DFT results

| formula | symmetry | case | theory | remark | result |
|---|---|---|---|---|---|
| rutile germanium oxide | P4_2/mnm, No. 136 | Ru_{i} migration, path: the lowest for long-range travel along one line, charge +2 | r²SCAN | not checked against measurements | migration barrier 2.61 eV |
| underdense amorphous InGaZnO4 of density 5.53 g/cm³ | - | Ga atom (bonded to 5 O; 2.61 Å from the defect) at interstitial H (charge +1; as a hydroxyl; nearest metals Zn at 2.4 Å, Ga at 2.6 Å, Ga at 2.6 Å, In at 3.1 Å and Zn at 3.2 Å) | HSE06 on r2SCAN geometries | such values missed their lab check; a learned potential made the glass | quadrupole coupling C_Q of ⁷¹Ga 17.7 MHz |
| CoCl2(10-14) with one added CoCl2 unit | - | reaction Co(Me2amd)2* → Co(Me2amd)2(g) (Me2amd = N,N'-dimethylacetamidinate) at the added Co atom (originally bonded to 4 Cl), 1.49 nm² cell | r2SCAN+rVV10 | not checked against measurements; another spin state is close in energy | desorption energy of the etch product 2.66 eV |
| YRh2 | Fd-3m | r2SCAN structure | HSE | - | mean Fermi velocity 5.71 ×10⁵ m/s |